Calculated properties

We ran r2SCAN on Ti on Hf's site in HfZrO4 (space group Pc) (an ordered alloy, in its lowest form at each charge) (remark: not checked against measurements) and found that its relaxation volume (charge state -1, electron reservoir at the VBM) is -0.8 Å³ and its V_rel (q = -1, E_F = CBM) is -2.9 Å³. When Mo(CO)6 adsorbed on a-SiO2 with a surface OH coverage of 4.1 per nm² (1.45 nm² surface unit cell) is calculated with rev-vdW-DF2//r²SCAN+rVV10 (remark: not checked against measurements; one patch of a glass that a learned potential made; the slab has a lower form), the energy of molecular adsorption, with negative values meaning bound is -0.64 eV. When gaseous GeH(NH2)2 (name: diamidohydridogermanium) is calculated with binary-encounter-Bethe (BEB) theory on Hartree-Fock orbitals with an ωB97M-V threshold (remark: not checked against measurements), the maximum of the total ionization cross section σ_ion(E) for electron collisions is 8.98 Å² and the electron energy at the ionization cross section maximum is 70 eV. We ran B2GP-PLYP-D3(BJ)//ωB97X-D3(BJ) on gaseous MoSCl2 (name: dichlorosulfidomolybdenum) (remark: the singlet is spin-contaminated, so the true gap is probably about twice this; spin-contaminated) and found that its E_el(S = 0) − E_el(S = 1) is 0.12 eV. When the elementary step *WH → *W + *H on W(110) is calculated with rev-vdW-DF2, the d(W–H) at the transition state for the bond being cleaved is 2.26 Å, the transition-state imaginary-mode wavenumber with immobile slab atoms, sign dropped is 409 cm^-1, the net Bader charge of the adsorbate at the transition state is -0.48 e and the zero-point energy contribution to the forward activation barrier is -0.06 eV. We ran ωB97M-V/SMD//B3LYP-D4 on the second intermediate in the aqueous cleavage of the Zr-O bond of Zr(OH)3-OZr(OH)3 (a cluster model of ZrO2) by HF2⁻ with NH4⁺ (3 further explicit waters, etchant at 1 mol/L, its parts already together, a path on which the metal first binds the new group; at this point: with the bond whole and a new group other than water on the metal) and found that its Wiberg bond index (WBI) for the Zr-O bond to the departing group is 0.50, its IAO atomic charge at the Zr centre is 1.76 e, its leaving O atom charge (IAO) is -0.84 e and its bond order (Wiberg) of the new Zr–F linkage is 0.66. When an Ag interstitial in sapphire (Al2O3) is calculated with DD-RSH-CAM (remark: a lower state may be missing; the guest may have taken a host atom's site; the carriers may be the host's own; less sure for a partly filled d or f shell; the host's gap may be too wide; this method missed its lab check), the (+3/+2) triple donor level above the valence band is 2.48 eV, the (+3/+2) triple donor level below the conduction band is 7.50 eV, the (+2/+1) double donor level above the valence band is 3.56 eV, the (+2/+1) double donor level below the conduction band is 6.42 eV, the (+1/-1) transition level above the valence band is 8.31 eV and the (+1/-1) transition level below the conduction band is 1.67 eV. We ran LAK on O on N's site in a stack of orthorhombic Hf0.5Zr0.5O2 between TiN(111) electrodes with 5.6 more O per nm² (6-fold Ti-coordinated site in the electrode, 3.5 Å from interface 1, 6.3×10¹³ cm⁻²) (remark: one site in one model; not checked against measurements) and found that its formation energy with the electron reservoir at the electrode Fermi level and O2 and N2 molecules as the atomic reservoirs is -1.92 eV. When aqueous-phase Si–C bond cleavage by H2O in Si(OH)F2-CH2SiH3 (SiC or SiCO cluster model) (3 additional explicit water molecules, pure water, associative mechanism) is calculated with ωB97M-V/SMD//B3LYP-D4 (remark: this method missed its lab check), the relative electronic energy of the pre-reactive complex (separated reactants set to zero) is -34.0 kJ/mol, the electronic energy of TS1 (Si–O bond formation) relative to the isolated reactants is -21.3 kJ/mol, the electronic energy of the adduct intermediate relative to the separated reactants is -24.2 kJ/mol, the electronic energy at the second saddle point (breaking Si···C bond, 2 transfers of H) with the separated reactants taken as zero is 113.4 kJ/mol and the E_elec(PC) rel. to isolated reactants is -106.2 kJ/mol. When an O atom (neighbours Ga at 1.89 Å (which has 4 O), Zn at 2.00 Å (3 O), In at 2.10 Å (6 O); 3.55 Å from the defect) at an O vacancy holding one H (charge -1; as H on metal; the missing O was bonded to 2 In and 2 Zn; nearest metals Zn at 1.8 Å, In at 2.1 Å, Zn at 2.1 Å, In at 2.4 Å and Ga at 3.3 Å) in a-InGaZnO4 cooled at a rate of 270 × 10¹² K/s is calculated with LAK on r²SCAN geometries (remark: such values missed their lab check; a learned potential made the glass; it may ionize in a larger cell; metals trap two of the electrons, and in HSE06 such forms are almost never as stable as charge +1), the nuclear quadrupole coupling constant C_Q of ¹⁷O is -3.85 MHz and the quadrupolar asymmetry is 0.59. We ran r²SCAN+rVV10 with HSE06 band edges on a B substitutional on Se in orthorhombic GeAsSe (space group Pnna) and found that its ZPL (h⁺ capture at q = -1) is 1.23 eV, its Franck-Condon shift d_FC for capture of a hole by a center of charge -1 is 0.19 eV, its avg. phonon energy (h⁺ capture at q = -1) is 23 meV, its lower bound on the electron–phonon coupling strength (Huang–Rhys S) for hole capture at defect charge -1 is 8.3, its classical hole capture barrier (q = -1) is 1.39 eV and its luminescence band width at 300 K for capture of a hole by the defect with charge -1 is 0.24 eV. We ran DD-RSH-CAM on a Na substitutional on Zn in ZnO (remark: a lower state may be missing; a further charge may be stable; this method missed its lab check) and found that its highest stable charge state is 1 e and its lowest value of q among the stable charge states is -1 e.